Computed values

orthorhombic Al2CuPN4 in Pmn21, No. 31 / AFQMC on cohesion (against r2SCAN) / change in cohesive energy on going from DFT to auxiliary-field QMC: 0.02 eV per atom
tetragonal TlCsO2 in I-42d, No. 122 / AFQMC on cohesion (against r2SCAN) / change in cohesive energy on going from DFT to auxiliary-field QMC: 0.06 eV per atom
Be4SiO3N2 in I-4m2 / AFQMC on cohesion (against r2SCAN) / change in cohesive energy on going from DFT to auxiliary-field QMC: -0.09 eV per atom
rock-salt ZnO in Fm-3m / AFQMC on cohesion (against r2SCAN) / change in cohesive energy on going from DFT to auxiliary-field QMC: 0.05 eV per atom
TlAsO3 in P21 / AFQMC on cohesion (against r2SCAN) / change in cohesive energy on going from DFT to auxiliary-field QMC: 0.06 eV per atom
orthorhombic Be4LiN3 in Cmcm, No. 63 / AFQMC on cohesion (against r2SCAN) / change in cohesive energy on going from DFT to auxiliary-field QMC: -0.12 eV per atom
orthorhombic ZrAgNS in Pmn21, No. 31 / AFQMC on cohesion (against r2SCAN) / change in cohesive energy on going from DFT to auxiliary-field QMC: 0.12 eV per atom
orthorhombic AlRbSiTe4 in I222, No. 23 / AFQMC on cohesion (against r2SCAN) / change in cohesive energy on going from DFT to auxiliary-field QMC: 0.06 eV per atom
3R-AlAgO2 / AFQMC on cohesion (against r2SCAN) / change in cohesive energy on going from DFT to auxiliary-field QMC: -0.05 eV per atom
rhombohedral CdHgO2 in R-3m, No. 166 / AFQMC on cohesion (against r2SCAN+rVV10) / change in cohesive energy on going from DFT to auxiliary-field QMC: -0.19 eV per atom
tetragonal MoSrO4 / AFQMC on cohesion (against r2SCAN) / change in cohesive energy on going from DFT to auxiliary-field QMC: -0.03 eV per atom
tetragonal SrSiAs2 in I-42d, No. 122 / AFQMC on cohesion (against r2SCAN) / change in cohesive energy on going from DFT to auxiliary-field QMC: -0.03 eV per atom
triclinic Au2GeSiP2 in P1, No. 1 / AFQMC on cohesion (against r2SCAN+rVV10) / change in cohesive energy on going from DFT to auxiliary-field QMC: -0.19 eV per atom
Be3N2 in P63/mmc / AFQMC on cohesion (against r2SCAN) / change in cohesive energy on going from DFT to auxiliary-field QMC: -0.13 eV per atom
tetragonal Ag2TlAsS4 in I-42m, No. 121 / AFQMC on cohesion (against r2SCAN) / change in cohesive energy on going from DFT to auxiliary-field QMC: 0.10 eV per atom
rhombohedral AlGaAsP in R3m, No. 160 / AFQMC on cohesion (against r2SCAN) / change in cohesive energy on going from DFT to auxiliary-field QMC: 0.08 eV per atom
monoclinic SnSe5 in C2/m, No. 12 / AFQMC on cohesion (against r2SCAN+rVV10) / change in cohesive energy on going from DFT to auxiliary-field QMC: -0.14 eV per atom
rhombohedral CuCa2LiSeS2 in R3m, No. 160 / AFQMC on cohesion (against r2SCAN) / change in cohesive energy on going from DFT to auxiliary-field QMC: -0.06 eV per atom
Li3CaCuTe3 in R3m / AFQMC on cohesion (against r2SCAN+rVV10) / change in cohesive energy on going from DFT to auxiliary-field QMC: -0.18 eV per atom
tetragonal ZrZnN2 in I41/amd, No. 141 / AFQMC on cohesion (against r2SCAN) / change in cohesive energy on going from DFT to auxiliary-field QMC: 0.10 eV per atom
InAl3P4 in P-43m / AFQMC on cohesion (against r2SCAN) / change in cohesive energy on going from DFT to auxiliary-field QMC: 0.08 eV per atom
chalcopyrite AlCuSe2 in I-42d, No. 122 / AFQMC on cohesion (against r2SCAN) / change in cohesive energy on going from DFT to auxiliary-field QMC: 0.04 eV per atom
monoclinic K3HSe2O8 in C2/m, No. 12 / AFQMC on cohesion (against r2SCAN) / change in cohesive energy on going from DFT to auxiliary-field QMC: 0.00 eV per atom
rhombohedral YScB2O6 in R-3, No. 148 / AFQMC on cohesion (against r2SCAN) / change in cohesive energy on going from DFT to auxiliary-field QMC: -0.01 eV per atom
defect chalcopyrite ZnGa2Te4 in I-4 / AFQMC on cohesion (against r2SCAN+rVV10) / change in cohesive energy on going from DFT to auxiliary-field QMC: -0.12 eV per atom
3C-SiC in F-43m, No. 216 / AFQMC on cohesion (against r2SCAN) / change in cohesive energy on going from DFT to auxiliary-field QMC: 0.03 eV per atom
monoclinic SnBa4C3 in C2/m, No. 12 / AFQMC on cohesion (against r2SCAN) / change in cohesive energy on going from DFT to auxiliary-field QMC: -0.17 eV per atom
tetragonal MgBaAsF in P4/nmm, No. 129 / AFQMC on cohesion (against r2SCAN+rVV10) / change in cohesive energy on going from DFT to auxiliary-field QMC: -0.26 eV per atom
tetragonal Ag2SrO2 in I41/amd, No. 141 / AFQMC on cohesion (against r2SCAN) / change in cohesive energy on going from DFT to auxiliary-field QMC: -0.08 eV per atom
hexagonal CdBaPF in P63mc, No. 186 / AFQMC on cohesion (against r2SCAN) / change in cohesive energy on going from DFT to auxiliary-field QMC: -0.08 eV per atom
MoAgAsS in P3m1 / AFQMC on cohesion (against r2SCAN+rVV10) / change in cohesive energy on going from DFT to auxiliary-field QMC: 0.12 eV per atom
CaZr(BO3)2 in R-3 / AFQMC on cohesion (against r2SCAN) / change in cohesive energy on going from DFT to auxiliary-field QMC: -0.03 eV per atom